Calculated properties

Formula, Space group, Case, Theory, Remark, Result
rhombohedral CeMgN2, R-3m, -, r2SCAN meta-GGA, -, density ρ 5.86 g/cm³; energy relative to the most stable decomposition products 41 meV per atom; cohesive energy 5.08 eV/atom
cubic CsVN2, Fd-3m, -, HSE06 hybrid DFT, -, calculated direct gap Eg^dir 1.30 eV
monoclinic PdICl, Pc, -, HSE06 hybrid DFT, -, calculated direct gap Eg^dir 1.59 eV
tetragonal CaIr4B4, P42/n, -, DFT (PBE), -, shear modulus G 67.8 GPa; E 185 GPa
Na2NiIO6, P1, pair: Na Ni, a learned potential, -, "minimum ΔE_swap for one atom pair (MLIP energies and geometries, no DFT relaxation) 1.64 eV; MLIP energy of the most stable alternative ordering relative to the crystal (smallest cells, or any cell if clearly below the crystal, relaxed with the MLIP but not DFT) 132 meV per atom"
Eu2ZrNb2O10, C2/c, -, r2SCAN meta-GGA, -, density ρ 6.57 g/cm³; energy relative to the most stable decomposition products 26 meV per atom; cohesive energy 6.67 eV/atom
Yb2CdPb, Fm-3m, -, r2SCAN meta-GGA, -, atomic volume 27 Å³/atom
monoclinic Co4Fe3Cr5S16, P2, -, r2SCAN meta-GGA, -, largest site-resolved magnetic moment 3.70 μ_B; magnetisation μ0M 0.29 T; spin polarization ratio at the Fermi energy (absolute value) 6 %; energy gain of the FM state over the most stable alternative spin configuration -90 meV per magnetic atom
TbCuO2, R-3m, -, r2SCAN meta-GGA, 4f levels left out, calculated energy band gap 2.9 eV
AlOCl, Pmmn, -, optB86b-vdW, -, calculated energy band gap 5.7 eV
orthorhombic Ag2O3, Fdd2, -, r2SCAN meta-GGA, -, calculated direct gap Eg^dir 0.89 eV
rhombohedral YCo3H2, R-3m, -, "PBEsol+DMFT at 600 K with a fixed double counting, paramagnetic", -, "DMFT gap in the paramagnetic phase 0.0 eV; correlation-induced mass enhancement calculated with DMFT 1.9; Sommerfeld constant per formula unit calculated within DMFT 33.0 mJ/(mol K²); largest single-axis instantaneous local moment from dynamical mean-field theory 1.56 μ_B; largest long-time local moment (z component, paramagnetic DMFT) 0.6 μ_B"
double perovskite La2ZnPtO6, -, "gap: HSE06, wavelength: 589, thickness: 500", "an independent-particle absorption spectrum (r²SCAN, shifted to HSE06's gap)", -, Abbe number (νd) 21.4
Tl4SI2, C2/m, -, rev-vdW-DF2, -, atomic volume 36 Å³/atom
cubic LiTaFe2H6, Fm-3m, -, r2SCAN meta-GGA, -, calculated energy band gap 0.3 eV
BaV2Cl6, P-31m, -, r²SCAN+U, -, E_f -2.0 eV/atom